DFT results

| Compound | Symmetry | Case | Functional | Remark | Result |
|---|---|---|---|---|---|
| interstitial H near the interface of amorphous Al2O3 on amorphous InGaZnO4 | - | 0.1 Å into the amorphous Al2O3 from interface 2, bonded to 1 O at charge +1, bonded to 1 Ga at charge -1 | HSE06 | one site in one model; one charge is only metastable; the H stays a proton, with its electrons on the stack's own atoms; this method missed its lab check; includes rebonding | unrelaxed trap level (-1 → 0, initial-state geometry) above the valence band top of amorphous InGaZnO4 0.45 eV; reorganization energy in the final charge state, q = -1 → 0 2.33 eV; configuration coordinate displacement ΔQ for the 0/-1 transition 5.5 amu^½ Å |
| α-cristobalite SiO2(101) with 4.9 single silanols per nm² | - | reaction O-H* + SiH2I2 → O-SiH2I* + HI (first ligand exchange), 1.63 nm² cell | rev-vdW-DF2//r2SCAN+rVV10 | not checked against measurements | ΔE_ads before reaction (negative if bound) -0.44 eV; reaction energy ΔE, separated reactants → separated products -0.31 eV; reaction energy at the most stable site found, from separated reactants to separated products -0.40 eV; energy change from separated reactants to products still adsorbed on the surface -0.55 eV; energy cost of desorbing the gaseous product from the surface 0.24 eV |
| α-alumina | R-3c, No. 167 | P substituting for Al (PAl), +2 charge state, 1 × 10²⁰ defects per cm³, excluding scattering by free carriers, isotropic average | PBEsol (partly with r2SCAN force constants) + T-matrix and Boltzmann transport | the same calculation in r2SCAN missed its lab check on dopants that give free carriers; the defect's scattering is probably a little low | lattice thermal conductivity κ_L at 300 K for a boundary mean free path of 20 nm 11.3 W/(m·K); lattice thermal conductivity κ_L at 300 K for a boundary mean free path of 100 nm 18.6 W/(m·K); lattice thermal conductivity κ_L at 300 K for a boundary mean free path of 1000 nm 27.6 W/(m·K) |
| elementary step Ru(CF3C(O)CC(CF3)O)(ads) → Ru(ads) + CF3C(O)CC(CF3)O(ads) on the Ru(0001) surface | - | - | rev-vdW-DF2 | this method puts whole depositions too far uphill | energy change of the surface reaction, each species adsorbed on its own 0.10 eV |